| Crystal | Space group | Theory | Electronic permittivity | Ionic permittivity | Refractive index | Birefringence | Reflectance below the gap | Electronic polarisability [Å³ per formula unit] |
|---|---|---|---|---|---|---|---|---|
| Rb2Se3 | Cmc2_1, no. 36 | r²SCAN and r²SCAN+rVV10 | 5.08 | 2.54 | 2.25 | 0.708 | 0.149 | 22.7 |